DFT results

[HSE06] V_O + 2 F near the a-HfO2/a-In2O3 interface, d_int = 2.0 Å (in a-HfO2, from interface #1) (remark: one site in one model; shallow levels aren't counted): stable charge state at the VBM of amorphous In2O3 = 1 e, thermodynamically stable charge state for EF at the a-In2O3 CBM = 0.00 e